PbSnO3 (space group R-3c, no. 167) by r2SCAN+rVV10 -> ρ 9.239 g/cm^3, average nearest-neighbor distance 2.158 angstrom, unit cell dimension a 5.771 angstrom, unit-cell parameter c 13.98 angstrom, smallest separation between any lead atom and another atom 2.546 angstrom; vs measured: PbSnO3 (phase not stated): density 8.1 g/cm³
Ti2WMoS8 (space group Imm2, no. 44) by rev-vdW-DF2 -> ρ 4.753 g/cm^3, average nearest-neighbor distance 2.418 angstrom, unit cell dimension a 3.238 angstrom, unit cell dimension b 24.30 angstrom, unit-cell parameter c 5.612 angstrom, mean bond length between the Ti site and its 6 nearest neighbours 2.415 angstrom
Hf3ZrAs4O2 (space group Amm2) by r2SCAN -> ρ 5.763 g/cm^3, average nearest-neighbor distance 2.203 angstrom, unit cell dimension a 7.221 angstrom, unit cell dimension b 7.223 angstrom, unit-cell parameter c 10.59 angstrom, mean bond length between the As site and its 4 nearest neighbours 2.659 angstrom
MnTiVO4 (space group Cm, no. 8) by PBEsol (remark: not the ground state) -> ρ 5.072 g/cm^3, average nearest-neighbor distance 1.978 angstrom, unit cell dimension a 10.49 angstrom, unit cell dimension b 2.918 angstrom, unit-cell parameter c 5.360 angstrom, lattice parameter β (conventional cell) 119.7 deg
SrMg5Te6 (space group C2/m) by r2SCAN -> ρ 4.785 g/cm^3, average nearest-neighbor distance 2.934 angstrom, unit cell dimension a 7.454 angstrom, unit cell dimension b 12.93 angstrom, unit-cell parameter c 7.444 angstrom, lattice parameter β (conventional cell) 109.5 deg
K4NiP2 (space group R-3m, no. 166) by r2SCAN (remark: not the ground state) -> ρ 2.000 g/cm^3, average nearest-neighbor distance 2.819 angstrom, unit cell dimension a 5.544 angstrom, unit-cell parameter c 25.92 angstrom, mean bond length between the Ni site and its 2 nearest neighbours 2.115 angstrom
ZrPdAuPb (space group F-43m, no. 216) by r2SCAN -> ρ 12.62 g/cm^3, average nearest-neighbor distance 2.952 angstrom, unit cell dimension a 6.817 angstrom, mean bond length between the Pb site and its 8 nearest neighbours 2.952 angstrom
Ta11Mo (space group Cmmm, no. 65) by r2SCAN -> ρ 16.15 g/cm^3, average nearest-neighbor distance 2.825 angstrom, unit cell dimension a 4.655 angstrom, unit cell dimension b 13.97 angstrom, unit-cell parameter c 6.597 angstrom, mean bond length between the Mo site and its 8 nearest neighbours 2.814 angstrom
Cu2Co8In5Ga (space group I4/mmm, no. 139) by r2SCAN -> ρ 9.249 g/cm^3, average nearest-neighbor distance 2.566 angstrom, unit cell dimension a 4.346 angstrom, unit-cell parameter c 23.62 angstrom, mean bond length between the Cu site and its 8 nearest neighbours 2.486 angstrom
PbSnCdSe3 (space group Imm2) by r2SCAN -> ρ 6.994 g/cm^3, average nearest-neighbor distance 2.882 angstrom, unit cell dimension a 4.194 angstrom, unit cell dimension b 6.049 angstrom, unit-cell parameter c 12.64 angstrom, mean bond length between the Cd site and its 6 nearest neighbours 2.905 angstrom
xenotime-type LuAsO4 by HSE06 -> ρ 6.805 g/cm^3, average nearest-neighbor distance 1.786 angstrom, unit cell dimension a 6.999 angstrom, unit-cell parameter c 6.254 angstrom, mean bond length between the As site and its 4 nearest neighbours 1.689 angstrom; vs measured: a = 6.949, c = 6.227 Å (zircon)
Ti2PdAuGa4 (space group Amm2, no. 38) by r2SCAN -> ρ 8.735 g/cm^3, average nearest-neighbor distance 2.555 angstrom, unit cell dimension a 6.407 angstrom, unit cell dimension b 3.944 angstrom, unit-cell parameter c 10.20 angstrom, mean bond length between the Ti site and its 17 nearest neighbours 3.121 angstrom
NaNbTe2 (space group P-6m2, no. 187) by HSE06 -> ρ 6.114 g/cm^3, average nearest-neighbor distance 2.897 angstrom, unit cell dimension a 3.766 angstrom, unit-cell parameter c 8.205 angstrom, mean bond length between the Te site and its 3 nearest neighbours 2.796 angstrom
Sr2B2SiO7 (space group P-42_1m, no. 113) by r2SCAN -> ρ 4.171 g/cm^3, average nearest-neighbor distance 1.662 angstrom, unit cell dimension a 7.251 angstrom, unit-cell parameter c 5.102 angstrom, mean bond length between the Sr site and its 8 nearest neighbours 2.558 angstrom
AuPd2SnBi (space group P3m1, no. 156) by r2SCAN -> ρ 10.60 g/cm^3, average nearest-neighbor distance 2.694 angstrom, unit cell dimension a 4.024 angstrom, unit-cell parameter c 8.240 angstrom, mean first-shell distance at the Pd site 2.713 angstrom
InGa3BAs5 (space group R3m, no. 160) by r2SCAN -> ρ 5.335 g/cm^3, average nearest-neighbor distance 2.365 angstrom, unit cell dimension a 3.955 angstrom, unit-cell parameter c 48.89 angstrom, mean first-shell distance at the As site 2.433 angstrom